Compound & Symmetry & Functional & Remark & Highest Γ-point phonon frequency [1/cm] \\
\hline
rhombohedral AsAlNSb & R3m & PET-MAD-S 1.6 (machine-learned potential) & without LO-TO splitting & 698 \\